Relaxed structures from a DFT study of interstitial H in amorphous In-Sn oxide (In:Sn = 5:1)

They can include metastable forms and reference structures, such as a clean host or a free molecule. Learned potentials proposed many of the starting structures, and made any amorphous part.

A periodic cell (HIn50O95Sn10, charge +1), relaxed in r2SCAN:
156
Lattice="12.685 0 0 0 12.685 0 0 0 12.685" pbc="T T T"
O 9.995 2.506 0.265
Sn 9.802 9.786 0.316
In 7.457 12.038 0.374
O 1.921 2.624 0.558
In 8.146 3.412 0.697
O 6.832 6.612 0.761
In 3.153 7.762 0.906
O 2.286 12.56 0.911
O 3.904 5.416 1.113
In 9.085 6.421 1.069
O 1.047 9.24 1.079
O 3.542 9.916 1.063
In 10.223 0.688 1.209
O 7.939 1.233 1.231
O 12.335 4.515 1.182
In 1.747 4.778 1.203
O 5.617 11.892 1.253
O 4.585 2.168 1.374
O 6.471 9.235 1.455
O 9.315 11.381 1.481
O 12.314 0.803 1.562
O 11.079 9.367 1.775
O 6.613 3.754 2.172
O 9.204 4.572 2.197
In 12.648 7.883 2.249
In 1.903 10.831 2.241
In 2.88 1.569 2.393
O 10.921 6.696 2.477
In 5.001 10.224 2.601
In 6.44 1.61 2.661
In 4.595 4.241 2.663
O 1.783 6.834 2.67
Sn 6.503 7.653 2.673
O 8.516 7.719 2.658
H 6.447 11.959 2.697
O 4.388 7.972 2.779
O 2.427 3.695 2.94
In 11.228 4.634 2.94
In 10.683 10.871 3.181
O 3.602 11.588 3.267
O 10.392 0.271 3.363
O 0.078 11.191 3.502
O 6.78 12.335 3.542
In 12.5 0.886 3.752
O 4.779 2.265 3.849
In 7.876 4.42 3.861
O 6.48 6.059 3.855
O 1.844 0.803 3.969
O 8.09 2.321 4.024
O 11.112 2.81 3.986
Sn 9.912 7.691 4.089
O 2.021 9.287 4.124
Sn 3.002 7.466 4.234
O 6.349 9.34 4.174
O 3.916 5.515 4.308
O 11.984 8.301 4.269
O 9.415 9.736 4.309
O 12.558 5.146 4.607
O 9.3 5.735 4.739
In 7.743 10.941 4.746
In 2.046 4.537 4.826
Sn 9.669 1.462 4.89
Sn 0.346 9.926 5.17
In 3.043 11.955 5.172
O 11.629 1.072 5.744
O 6.461 3.977 5.729
Sn 5.038 2.467 5.759
O 1.04 2.973 5.799
In 5.552 5.945 5.766
O 1.939 6.485 5.849
O 4.277 7.791 5.827
O 8.829 12.542 5.766
In 11.731 3.55 5.944
O 4.833 11.044 5.989
In 12.45 6.772 6.081
O 10.096 7.793 6.139
O 11.348 10.771 6.087
O 1.328 11.414 6.125
In 5.836 9.179 6.349
O 3.606 0.971 6.421
O 3.551 3.626 6.358
O 9.579 2.784 6.506
O 6.366 1.252 6.567
O 0.416 8.651 6.685
O 7.769 10.236 6.738
In 9.027 6.087 6.827
O 7.122 7.211 6.778
O 11.069 5.356 6.922
In 9.847 9.664 7.063
Sn 2.214 2.26 7.193
In 12.369 12.325 7.162
In 7.42 2.974 7.462
In 5.027 12.407 7.512
In 3.105 7.093 7.658
O 4.922 5.829 7.769
In 8.451 12.409 7.788
O 1.094 0.929 8.231
O 12.215 3.324 8.226
O 8.064 4.796 8.161
In 10.429 2.271 8.397
O 5.224 8.758 8.359
O 10.83 0.257 8.519
O 0.397 6.707 8.469
O 2.373 8.783 8.626
O 5.632 2.759 8.732
Sn 0.318 8.833 8.684
O 10.943 8.807 8.66
O 8.4 1.607 8.832
In 6.436 7.101 8.818
O 3.597 11.688 8.793
O 6.587 12.184 8.787
O 2.503 3.274 8.864
In 11.583 5.312 8.975
O 0.158 10.923 8.956
O 9.212 10.875 9.051
In 4.313 4.368 9.2
O 3.089 6.088 9.537
O 9.82 6.279 9.541
In 3.92 9.777 9.644
In 1.83 12.189 9.751
In 0.795 2.769 9.919
O 10.105 3.394 10.148
O 7.618 8.473 10.096
In 7.337 10.701 10.104
In 6.258 1.402 10.202
In 11.049 11.625 10.194
In 8.393 4.794 10.307
In 9.786 8.21 10.294
O 6.488 5.762 10.42
In 1.421 6.458 10.618
O 0.067 4.778 10.69
O 0.434 8.316 10.652
O 2.062 1.275 10.938
O 7.592 0.077 11.113
In 9.165 1.617 11.086
O 5.46 10.263 11.088
O 2.575 10.626 11.115
O 7.49 2.975 11.338
O 4.384 3.966 11.259
O 4.74 0.613 11.387
O 12.248 2.131 11.448
O 11.003 9.877 11.401
O 0.223 11.982 11.463
O 10.186 12.667 11.807
In 0.633 9.952 11.867
O 4.568 7.635 11.981
In 3.711 2.24 12.118
In 11.299 3.943 12.117
In 6.473 8.568 12.141
O 8.023 10.213 12.108
O 9.331 5.005 12.225
In 5.245 5.652 12.169
O 9.482 7.913 12.381
In 4.114 11.516 12.403
Sn 0.776 0.958 12.585
O 1.672 6.524 12.669

A periodic cell (HIn50O95Sn10, charge +1), relaxed in HSE06:
156
Lattice="12.685 0 0 0 12.685 0 0 0 12.685" pbc="T T T"
O 9.996 2.501 0.267
Sn 9.786 9.796 0.301
In 7.443 12.066 0.391
O 1.934 2.618 0.561
In 8.165 3.415 0.708
O 6.85 6.553 0.793
In 3.201 7.707 0.903
O 2.296 12.548 0.908
O 3.515 9.863 1.046
O 3.924 5.395 1.111
In 9.103 6.423 1.073
O 0.965 9.302 1.088
In 10.254 0.686 1.174
O 7.926 1.244 1.244
O 12.348 4.515 1.181
In 1.751 4.785 1.208
O 5.607 11.817 1.239
O 4.581 2.186 1.394
O 6.461 9.169 1.445
O 9.333 11.408 1.439
O 12.333 0.787 1.543
O 11.019 9.347 1.778
O 6.634 3.757 2.19
O 9.223 4.576 2.201
In 1.898 10.819 2.231
In 12.644 7.912 2.273
In 2.869 1.588 2.369
O 10.933 6.702 2.487
In 4.989 10.163 2.571
In 6.508 1.646 2.73
In 4.598 4.221 2.659
O 1.782 6.848 2.653
Sn 6.506 7.605 2.664
O 8.508 7.679 2.678
H 6.346 11.989 2.702
O 4.395 7.934 2.785
O 2.427 3.702 2.94
In 11.246 4.639 2.935
In 10.681 10.886 3.145
O 10.399 0.284 3.33
O 3.584 11.485 3.285
O 0.065 11.164 3.506
O 6.752 12.341 3.525
In 12.513 0.861 3.732
O 1.858 0.786 3.928
O 4.818 2.283 3.864
In 7.901 4.441 3.86
O 6.488 6.053 3.891
O 11.145 2.819 3.991
O 8.13 2.351 4.058
Sn 9.904 7.709 4.09
O 1.976 9.23 4.137
Sn 2.999 7.448 4.234
O 6.339 9.345 4.163
O 3.915 5.503 4.309
O 11.961 8.29 4.289
O 9.41 9.76 4.253
O 12.577 5.149 4.602
O 9.314 5.741 4.742
In 7.741 10.938 4.709
In 2.053 4.525 4.83
Sn 9.716 1.461 4.886
Sn 0.329 9.917 5.18
In 3.039 11.948 5.164
O 11.654 1.013 5.693
O 8.812 12.563 5.736
Sn 5.034 2.475 5.769
O 1.031 2.991 5.823
O 6.45 3.972 5.774
In 5.545 5.939 5.786
O 4.277 7.778 5.821
In 11.728 3.58 5.943
O 1.952 6.474 5.855
O 4.801 11.044 6.015
In 12.482 6.771 6.055
O 10 7.835 6.128
O 11.348 10.748 6.118
O 1.32 11.407 6.099
In 5.819 9.187 6.33
O 3.595 0.973 6.406
O 3.542 3.609 6.36
O 9.667 2.776 6.494
O 6.337 1.267 6.603
O 0.393 8.641 6.694
O 7.749 10.254 6.699
In 9.023 6.093 6.808
O 7.108 7.183 6.811
O 11.094 5.409 6.911
In 9.829 9.681 7.087
Sn 2.207 2.252 7.189
In 12.371 12.317 7.154
In 7.398 2.987 7.499
In 5.003 12.413 7.514
In 3.108 7.097 7.667
In 8.374 12.417 7.738
O 4.909 5.827 7.787
O 1.101 0.922 8.212
O 12.199 3.345 8.239
O 8.157 4.764 8.16
O 5.208 8.758 8.34
In 10.431 2.263 8.4
O 10.898 0.278 8.539
O 0.393 6.727 8.507
O 2.367 8.779 8.624
Sn 0.306 8.834 8.69
O 10.927 8.823 8.678
O 8.406 1.594 8.791
O 5.641 2.78 8.776
In 6.421 7.122 8.831
O 3.578 11.71 8.793
O 6.557 12.191 8.794
O 2.498 3.251 8.861
In 11.591 5.328 8.965
O 0.166 10.913 8.961
O 9.186 10.927 9.006
In 4.28 4.366 9.207
O 3.054 6.072 9.526
O 9.855 6.271 9.595
In 3.91 9.804 9.608
In 1.817 12.203 9.75
In 0.787 2.783 9.918
O 7.622 8.506 10.092
In 7.343 10.734 10.116
In 6.242 1.414 10.23
O 10.096 3.358 10.159
In 11.047 11.631 10.178
In 8.423 4.797 10.316
In 9.778 8.204 10.303
O 6.542 5.792 10.424
In 1.402 6.468 10.616
O 0.057 4.784 10.687
O 0.446 8.34 10.659
O 2.063 1.283 10.934
O 7.577 0.095 11.126
In 9.153 1.626 11.084
O 5.45 10.255 11.06
O 2.582 10.64 11.102
O 4.412 3.965 11.261
O 4.739 0.622 11.419
O 7.499 2.985 11.353
O 10.967 9.89 11.387
O 12.284 2.152 11.469
O 0.228 11.985 11.46
O 10.194 0.008 11.769
In 0.651 9.969 11.858
O 4.621 7.6 11.995
In 3.722 2.252 12.134
In 11.307 3.936 12.122
In 6.48 8.582 12.123
O 8.001 10.241 12.121
O 9.355 5 12.24
In 5.293 5.631 12.175
O 9.432 7.931 12.383
In 4.111 11.493 12.396
Sn 0.798 0.953 12.576
O 1.717 6.513 12.653
